Task: estimate the SevenNet-0 (machine-learned potential) result for a neutral O interstitial in Ca₅Mg intermetallic (space group P4/mmm) (24-site supercell, μ_Ca at the Ca-rich limit).
Answer: formation energy -5.44 eV

Q: What does r2SCAN+rVV10 give for a neutral Ag monovacancy (site 2 of 2) in MgAg₆Al intermetallic (space group P-6m2) (24-atom supercell, referenced to the pure elements) (remark: doubtful: it includes the strain energy of another functional's geometry)?
A: The formation energy is 0.97 eV.

Q: What does HSE give for neutral Nb on the Ta site in TaNbMo₆ intermetallic (space group P4/mmm) (32-atom supercell, referenced to the pure elements) (remark: doubtful: it includes the strain energy of another functional's geometry)?
A: The formation energy is 0.12 eV.

Q: What does DFT-LDA give for a neutral Sb vacancy (next to 1 Ga and 3 In) in In4GaAs3Sb2 (space group Cm) (30-atom cell, from the pure elements) (remark: doubtful: it includes the strain energy of another functional's geometry)?
A: The formation energy is 2.12 eV.

Task: estimate the r²SCAN result for neutral Rh on the Si site (5-fold site) in magnesium lanthanum rhodium silicide (MgLa₂Rh₄Si₃) (space group P-4m2) (30-atom supercell, referenced to the pure elements).
Answer: formation energy 2.06 eV

Q: What does r²SCAN give for a neutral Ni monovacancy (next to 4 Al and 8 Pt) in Pt₄Ni₃Al₂ intermetallic (space group C2/m) (36-atom supercell, referenced to the pure elements)?
A: The formation energy is 0.09 eV.

Q: What does r²SCAN give for neutral Se on the Pd site in palladium selenide (Pd₂Se₃) (space group R-3c) (30-site supercell, μ_Se at the Se-rich limit) (remark: doubtful: it includes the strain energy of another functional's geometry)?
A: The formation energy is 1.46 eV.

Q: What does r²SCAN give for a neutral Cs monovacancy in cesium zirconium oxide (Cs₂ZrO₃) (space group Cmcm) (36-atom supercell, referenced to the pure elements) (remark: doubtful: it includes the strain energy of another functional's geometry)?
A: The formation energy is 3.84 eV.